{"formula": "LiCl2", "sg": "P-1", "case": "neutral Cl-on-Li antisite, 24-atom cell, Li-rich", "xc": "r²SCAN", "remark": "doubtful: it includes the strain energy of another functional's geometry", "defect formation energy [eV]": 6.88}
{"formula": "Ni₅Se₂Sn", "sg": "I4/mmm", "case": "freestanding sheet, 2 layers thick", "xc": "r2SCAN+rVV10", "work function [eV]": 4.91}